a Co1 Cu1 In1 Sc1(110) slab in F-43m (4.4 Å thick film) was studied in HSE, where its DOS near E_F (about ±0.2 eV) equals 0.323 states/eV per atom, its electron spin polarization in an energy window around E_F equals 36.11 % and its largest local spin magnetic moment μ_spin equals 1.764 Bohr magnetons.
Within PET-OMat-S (machine-learned potential), the Ti_Al^0 defect (next to 5 Al, 8 Co and 1 Ti) in Al4 Co5 Ti1 in P4/mmm (relative to the pure elements, supercell of 40 atoms) is found to have a formation energy of 0.3 eV.
Cu2 O4 Sc1 Y1 in P-3m1 was studied in HISS, where its theoretical lowest direct band-gap energy E_dir equals 4.497 eV.
Within GGA-PBEsol, the Hf_Ba defect in Ba1 La1 O6 Ti2 in P4/mmm (sublattice concentration 1/4) is found to have a DOS near E_F (about ±0.4 eV) of 0.378 states/eV per atom.
The O_i^0 defect in As1 Ca1 Cu1 in P-6m2 (24-atom host supercell) was studied in LDA, where its DOS near E_F (about ±0.4 eV) equals 0.253 states/eV per atom.
Within GGA-PBEsol, Al4 Cr1 Hf1 in Pmma is found to have a V/N of 16 Å³/atom.
Within r2SCAN+D3(BJ)-ATM, the Se_O defect (2-fold site) in Mg1 O3 V1 in Cmcm (sublattice concentration 1/18) is found to have a net spin magnetisation per cell of 6 Bohr magnetons and a largest local spin magnetic moment μ_spin of 0.961 Bohr magnetons.
a Co1 F6 Mg1 Sn1(11-20) slab in P312 (5.3 Å thick film) was studied in CHGNet 0.3.0 (machine-learned potential), where its surface formation energy equals 0.2 J m⁻².
a La1 P1 Sc1(100) slab in I4/mmm (6.3 Å thick film) was studied in r2SCAN+SOC (remark: doubtful: it includes the strain energy of another functional's geometry), where its surface formation energy equals 1.1 J m⁻².
Within WC, Cd2HfTiO6 in R3 (remark: doubtful) is found to have a hole effective mass (harmonic mean over directions) of 1.336 m_0.
The (010) surface of Zn3SeTe2 in Cc (6.3 Å film) was studied in Stillinger-Weber (force field), where its surface formation energy equals 0.8 J m⁻².
Within WC, Ti substituting for Sc in ScPtGa in Pnma (1 in 8) is found to have a DOS near E_F (about ±0.4 eV) of 0.532 states/eV per atom.
Within PBEsol+DMFT, the Ti_V defect (7-fold site) in Ni1 O6 V2 in Amm2 (sublattice concentration 1/8) is found to have a long-time d-shell moment in the paramagnet (maximum over sites) of 1.799 Bohr magnetons and an instantaneous d-shell moment (maximum over sites) of 1.864 Bohr magnetons.
The Se_Br defect (2-fold site) in Br3 Pb1 Tl1 in Cmcm (sublattice concentration 1/18) was studied in r²SCAN, where its net spin magnetisation per cell equals 1 Bohr magnetons and its largest local spin magnetic moment μ_spin equals 0.746 Bohr magnetons.
Within r2SCAN+rVV10, the (001) surface of NbSi in P213 (5.0 Å film) is found to have a surface formation energy of 2.2 J m⁻².
The W_Nb defect in Au2 Nb1 in P6/mmm (sublattice concentration 1/9) was studied in HSE, where its DOS near E_F (about ±0.4 eV) equals 0.287 states/eV per atom.
The As_N defect in N1 Pt1 Rh1 Sr2 in P4/mmm (sublattice concentration 1/6) was studied in MS-PBEl, where its DOS near E_F (about ±0.4 eV) equals 0.418 states/eV per atom.
Pt5Te in C2/m was studied in r²SCAN, where its DOS near E_F (about ±0.4 eV) equals 0.822 states/eV per atom, its VRH shear modulus G equals 25.58 GPa, its E_Hill equals 73.81 GPa, its ω_max(Γ) of the simulation cell equals 155.3 1/cm, its Hill-averaged Poisson ratio equals 0.443 and its longitudinal sound speed in the polycrystalline material equals 3.655 km s⁻¹.
Within r2SCAN+SOC, Ta1 Ti1 in P4/nmm is found to have a DOS near E_F (about ±0.2 eV) of 1.722 states/eV per atom and an average Fermi velocity of 3.341 10⁵ m/s.
Within r2SCAN+rVV10, a Ba1 Ca1 Pb1(101) slab in P4/nmm (17.8 Å thick film) (remark: doubtful: the gap is so narrow that the bands may be crossed or inverted) is found to have a theoretical lowest direct band-gap energy E_dir of 0.182 eV.
a Mo1 V1(110) slab in Fd-3m (4.3 Å thick film) was studied in HSE, where its DOS near E_F (about ±0.2 eV) equals 0.991 states/eV per atom.
Within GAM, the Cl_S defect in H1 I1 Na2 S1 in P2_1/m (sublattice concentration 1/8) (remark: doubtful: the cell isn't fully relaxed) is found to have a net spin magnetisation per cell of 1.001 Bohr magnetons and a largest local spin magnetic moment μ_spin of 0.277 Bohr magnetons.
Ag2 Ir1 Zn8 in Immm was studied in HSE (remark: doubtful: it includes the strain energy of another functional's geometry), where its ΔE_f equals -0.1 eV/atom.
Within r2SCAN+D3(BJ), an Ag4 Se4 Si1(010) slab in Cm (17.6 Å thick film) is found to have an ionization potential of 5.6 eV.